AgZn$_{4}$Al$_{2}$ (space group C2/m, monoclinic)
functional: DFT-r2SCAN
minimum optical phonon frequency ω$_{min}$ at the Γ point (imaginary modes negative): -39.85 1/cm

MgSc$_{3}$O (space group Pm$\bar{3}$m, cubic), under +4.5% shear between [110] and [001]
functional: HSE12
minimum optical phonon frequency ω$_{min}$ at the Γ point (imaginary modes negative): 212.0 1/cm

O (space group P4$_{2}$/mnm, tetragonal)
functional: DFT (LDA)
minimum optical phonon frequency ω$_{min}$ at the Γ point (imaginary modes negative): 70.95 1/cm

B$_{2}$AsN (space group P$\bar{4}$m2, tetragonal), +1.5% biaxial strain in (001), no Poisson relaxation
functional: MACE-MPA-0 (machine-learned potential)
remark: doubtful: it relaxed to a cell whose proportions differ from the given one's by over 8%
minimum optical phonon frequency ω$_{min}$ at the Γ point (imaginary modes negative): 315.7 1/cm

Sn2Ge5Si (space group P3m1), -1.5% uniaxial strain along [0001]
functional: PET-OMat-S (machine-learned potential)
minimum optical phonon frequency ω$_{min}$ at the Γ point (imaginary modes negative): 37.39 1/cm

RhPtAl$_{2}$ (space group Cmmm, orthorhombic)
functional: MACE-MPA-0 (machine-learned potential)
minimum optical phonon frequency ω$_{min}$ at the Γ point (imaginary modes negative): 54.47 1/cm

LaPtNiSn (space group R3m, rhombohedral)
functional: DFT-PBEsol
minimum optical phonon frequency ω$_{min}$ at the Γ point (imaginary modes negative): 76.71 1/cm
ρ$_{ph}$(300 K) in the ab plane: 19.87 micro-ohm cm
e-ph resistivity at 300 K (I ∥ c): 71.47 micro-ohm cm
e-ph coupling constant: 0.483
electronic mean free path ℓ at 300 K: 5.936 nm

TiRuNiAl (space group F-43m)
functional: DFT-r2SCAN
minimum optical phonon frequency ω$_{min}$ at the Γ point (imaginary modes negative): 200.5 1/cm

LiInTe$_{2}$ (space group P$\bar{3}$m1, trigonal)
functional: DFT-r2SCAN
minimum optical phonon frequency ω$_{min}$ at the Γ point (imaginary modes negative): 81.95 1/cm

Y$_{2}$CuAg (space group Amm2, orthorhombic)
functional: PET-OMat-S (machine-learned potential)
minimum optical phonon frequency ω$_{min}$ at the Γ point (imaginary modes negative): 97.51 1/cm

LiGaSeS (space group I212121), -0.75% biaxial strain in the (001) plane
functional: DFT-r2SCAN
minimum optical phonon frequency ω$_{min}$ at the Γ point (imaginary modes negative): 90.13 1/cm
relative permittivity ε$_{r}$ (electronic contribution, averaged over directions): 4.985
static refractive index n(0) averaged over directions: 2.233

BSi$_{2}$P (space group I$\bar{4}$2d, tetragonal), under an applied pressure of 12 GPa
functional: DFT-r2SCAN
minimum optical phonon frequency ω$_{min}$ at the Γ point (imaginary modes negative): 207.7 1/cm

CaYSeS (space group R3m, rhombohedral), under +2.4% shear between [0001] and [1$\bar{1}$00]
functional: DFT-r2SCAN
minimum optical phonon frequency ω$_{min}$ at the Γ point (imaginary modes negative): 149.8 1/cm

In$_{2}$PdNi (space group P4/mmm, tetragonal), cell parameters taken from Mg$_{2}$PdNi
functional: vdW-DF2
remark: doubtful: it relaxed to a cell whose proportions differ from the given one's by over 8%
minimum optical phonon frequency ω$_{min}$ at the Γ point (imaginary modes negative): 58.59 1/cm

LiAgIn$_{2}$ (space group Fm$\bar{3}$m, cubic)
functional: vdW-DF
minimum optical phonon frequency ω$_{min}$ at the Γ point (imaginary modes negative): 67.75 1/cm

ordered Nb$_{0.4}$Ta$_{0.6}$ (space group C2/m, monoclinic)
functional: SevenNet-0 (machine-learned potential)
minimum optical phonon frequency ω$_{min}$ at the Γ point (imaginary modes negative): 59.66 1/cm

HfIr2Ga (space group I4/mmm), -0.8% biaxial strain in the (001) plane
functional: DFT-PBEsol
minimum optical phonon frequency ω$_{min}$ at the Γ point (imaginary modes negative): 123.3 1/cm

Ca$_{2}$PdGe (space group Amm2, orthorhombic)
functional: DFT-PBEsol
minimum optical phonon frequency ω$_{min}$ at the Γ point (imaginary modes negative): 88.44 1/cm
e-ph coupling constant: 0.465
electronic mean free path ℓ at 300 K: 4.545 nm

Sr$_{2}$ZrO$_{3}$F$_{2}$ (space group P4/nmm, tetragonal)
functional: SevenNet-l3i5 (machine-learned potential)
minimum optical phonon frequency ω$_{min}$ at the Γ point (imaginary modes negative): -41.78 1/cm

ZrPd$_{2}$Au (space group I4/mmm, tetragonal), under an applied pressure of 5 GPa
functional: DFT-HSE06
minimum optical phonon frequency ω$_{min}$ at the Γ point (imaginary modes negative): 128.7 1/cm

YNbO$_{4}$ (space group P2/c, monoclinic), uniaxially strained by +1.2% along [100]
functional: DFT-PBEsol
minimum optical phonon frequency ω$_{min}$ at the Γ point (imaginary modes negative): 144.2 1/cm

V$_{6}$AlSn (space group Amm2, orthorhombic)
functional: DFT-PBEsol
minimum optical phonon frequency ω$_{min}$ at the Γ point (imaginary modes negative): 58.79 1/cm

Pb2SnSe3 (space group Imm2)
functional: DFT-PBEsol
minimum optical phonon frequency ω$_{min}$ at the Γ point (imaginary modes negative): 24.74 1/cm

Lu$_{2}$PdAg (space group P4/mmm, tetragonal)
functional: HSE03
minimum optical phonon frequency ω$_{min}$ at the Γ point (imaginary modes negative): 66.82 1/cm

LiAsF$_{6}$ (space group Fm$\bar{3}$m, cubic), cell parameters taken from LiPF$_{6}$
functional: DFT-HSE06
minimum optical phonon frequency ω$_{min}$ at the Γ point (imaginary modes negative): -86.43 1/cm

CdGa$_{2}$O$_{4}$ spinel
functional: DFT-PBEsol
minimum optical phonon frequency ω$_{min}$ at the Γ point (imaginary modes negative): 129.1 1/cm

Cu3AsS4 (space group P-43m), +2% biaxial strain in the (111) plane
functional: PET-MAD-S 1.6 (machine-learned potential)
minimum optical phonon frequency ω$_{min}$ at the Γ point (imaginary modes negative): 82.73 1/cm

TaCo$_{5}$ (space group Cmmm, orthorhombic), cell parameters taken from TaRh$_{5}$
functional: MACE-MPA-0 (machine-learned potential)
minimum optical phonon frequency ω$_{min}$ at the Γ point (imaginary modes negative): 80.59 1/cm

ordered Sn$_{0.2}$Si$_{0.8}$C (space group I$\bar{4}$m2, tetragonal)
functional: DFT-r2SCAN
minimum optical phonon frequency ω$_{min}$ at the Γ point (imaginary modes negative): 145.3 1/cm
lattice thermal conductivity at 300 K, averaged over x, y and z: 157.6 W m⁻¹ K⁻¹
lattice contribution to the thermal conductivity normal to the c axis at 300 K: 195.8 W m⁻¹ K⁻¹
directionally averaged lattice thermal conductivity at 300 K without isotope scattering: 193.8 W m⁻¹ K⁻¹

Cu3Au-type VIr$_{3}$
functional: optB88-vdW
minimum optical phonon frequency ω$_{min}$ at the Γ point (imaginary modes negative): 111.9 1/cm

Ba$_{2}$Li$_{2}$CoO$_{2}$Se$_{2}$ (space group I4/mmm, tetragonal)
functional: PET-OMat-S (machine-learned potential)
remark: doubtful: it relaxed to a cell whose proportions differ from the given one's by over 8%
minimum optical phonon frequency ω$_{min}$ at the Γ point (imaginary modes negative): 75.03 1/cm

SrCu$_{2}$Cd (space group R$\bar{3}$m, rhombohedral)
functional: MACE-MPA-0 (machine-learned potential)
minimum optical phonon frequency ω$_{min}$ at the Γ point (imaginary modes negative): 55.87 1/cm